Compound & Space group & Case & Method & Average DOS within approximately ±0.2 eV of the Fermi level [states/eV per atom] & Degree of spin polarisation around E$_F$ [%] & Maximum local spin moment [Bohr magnetons] \\
\hline
Co3 Ni2 Pt1(11-20) & P3m1 & d$_{slab}$ = 6.4 Å & DFT-PBEsol & 1.223 & -70.31 & 1.976 \\